crystal & space group & functional & remark & energy of mixing ΔE_mix (reference states: BaNb2O6 and SrNb2O6, both in space group Pbam) [meV atom⁻¹] \\
\hline
BaSrNb4O12 & P2/m & MACE-MPA-0 (machine-learned potential) & doubtful: the cell and its end members may not have kept one structure & 3.758 \\